Calculated properties

formula & space group & system & theory & surface formation energy [J m⁻²] & experiment \\
\hline
SrCaZnSbAs(0 1 0) surface & No. 36 & outermost layer Sr, subsurface As & r2SCAN+rVV10 & 1.03 & - \\
Sr-Cu-Sn compound SrCuSn$_{2}$ & No. 63 & (1 1 0)-oriented surface, outermost layer Sr, subsurface Sn & r²SCAN & 0.64 & - \\
niobium aluminum carbide Nb$_{3}$Al$_{2}$C & No. 213 & (1 1 0)-oriented surface, outermost layer 2 Nb, subsurface 2 Al & r²SCAN & 2.38 & - \\
ordered Ge$_{0.25}$Si$_{0.75}$O$_{2}$(10-10) surface & No. 154 & outermost layer half a layer of Si, subsurface 2 O & r²SCAN & 1.03 & - \\
magnesium nitrate (Mg(NO$_{3}$)$_{2}$) & No. 205 & (1 1 0)-oriented surface, outermost layer half a layer of O, subsurface half a layer of O and NO & r²SCAN & 0.41 & - \\
Sc4Ni3Zn & P4/mmm & (101) surface, ending in half a plane of NiZn over 2 Sc & r²SCAN & 1.56 & - \\
barium copper silver antimonide BaCuAgSb$_{2}$ & No. 129 & (1 0 0)-oriented surface, outermost layer BaCuAgSb$_{2}$, subsurface BaCuAgSb$_{2}$ & r2SCAN+rVV10 & 0.82 & - \\
Sr3Pd4Bi4 & Immm & (100) surface, ending in Sr3Pd4Bi4 over Sr3Pd4Bi4 & r2SCAN+rVV10 & 0.90 & - \\
Sc-Cu-In compound ScCu$_{4}$In & No. 216 & (1 0 0)-oriented surface, outermost layer half a layer of Sc, subsurface 2 Cu & r²SCAN & 1.68 & - \\
PrSbTe(1 0 1) surface & No. 129 & outermost layer Te, subsurface Sb & r2SCAN+rVV10 & 0.81 & - \\
fcc neptunium dihydride(1 1 0) surface & - & outermost layer half a layer of NpH$_{2}$, subsurface NpH$_{2}$ & r²SCAN & 0.98 & - \\
C15 SrRh$_{2}$(1 0 0) surface & - & outermost layer half a layer of Sr, subsurface 2 Rh & r²SCAN & 1.39 & - \\
yttrium vanadium boride YVB$_{4}$ & No. 55 & (1 0 0)-oriented surface, outermost layer B (out of YVB$_{2}$), subsurface B, YVB (out of YVB$_{2}$) and B & r²SCAN & 2.94 & - \\
Ca3Ga3Al2 & Cmcm & (010) surface, ending in 2 Ca over 2 Ga & r²SCAN & 0.71 & - \\
calcium nickel phosphide CaNi$_{2}$P$_{2}$ & No. 139 & (1 0 3)-oriented surface, outermost layer Ni, subsurface P & r²SCAN & 0.96 & - \\
Ru-Pd-Ga compound Ru$_{2}$PdGa$_{3}$ & No. 65 & (1 1 0)-oriented surface, outermost layer half a layer of Pd, subsurface Ga & r²SCAN & 1.83 & - \\
C$_{14}$H$_{16}$CuN$_{6}$S$_{2}$(1 1 0) surface & No. 36 & outermost layer H, subsurface H (out of H$_{2}$S), C, 2 H, N, HS (out of H$_{2}$S) and 2 C & r2SCAN+rVV10 & 0.15 & - \\
CuMg2GaS4 & I-42m & (001) surface, ending in half a plane of Mg over 2 S & r²SCAN & 1.05 & - \\
strontium pyrovanadate (Sr$_{2}$V$_{2}$O$_{7}$) & No. 2 & (1 0 0)-oriented surface, outermost layer O, subsurface O and O & r²SCAN & 0.43 & - \\
thortveitite-type zinc pyrophosphate(0 1 0) surface & - & outermost layer Zn, subsurface 2 O & r²SCAN & 0.93 & - \\
h-yttrium indium oxide(10-10) surface & - & outermost layer O, subsurface YInO, O and YInO$_{3}$ & r²SCAN & 1.25 & - \\
δ-germanium disulfide(1 1 0) surface & - & outermost layer half a layer of S, subsurface GeS & r2SCAN+rVV10 & 0.67 & - \\
4H-ZnS & P63mc & (10-10) surface, ending in ZnS over Zn2S2 & r²SCAN & 0.65 & - \\
MnPSe3 & R-3 & (10-11) surface, ending in P over Se & r2SCAN+rVV10 & 0.51 & - \\
dimolybdenum carbide (Mo$_{2}$C) & No. 58 & (1 0 0)-oriented surface, outermost layer half a layer of C, subsurface 2 Mo & r²SCAN & 3.04 & - \\
2H-strontium nickelate(10-10) surface & - & outermost layer Sr, subsurface O & r2SCAN+U & 0.72 & - \\
calcium titanate-type magnesium aluminate(0 0 1) surface & - & outermost layer half a layer of O, subsurface Al & r²SCAN & 1.87 & MgAl2O4 (spinel, Fd-3m): mean surface energy = 1.8 J/m² (surface enthalpy, average over faces, derived indirectly, oxide melt solution calorimetry) \\
manganese iron germanide MnFeGe & No. 164 & (10-10)-oriented surface, outermost layer FeGe, subsurface 2 Mn & r²SCAN & 1.59 & - \\
sodium silver fluoride NaAgF$_{4}$ & No. 140 & (0 0 1)-oriented surface, outermost layer half a layer of Ag, subsurface 2 F & r²SCAN & 0.49 & - \\
magnesium orthostannate (Mg$_{2}$SnO$_{4}$) & No. 91 & (0 0 1)-oriented surface, outermost layer half a layer of Mg, subsurface MgSnO$_{4}$ & r²SCAN & 1.40 & - \\
AgSnO(AsO4) & C2/c & (110) surface, ending in O over AgOAs & r²SCAN & 0.83 & - \\
La-Rh compound La$_{5}$Rh$_{4}$ & No. 62 & (1 0 0)-oriented surface, outermost layer Rh, subsurface 2 La and 2 La & r²SCAN & 0.87 & - \\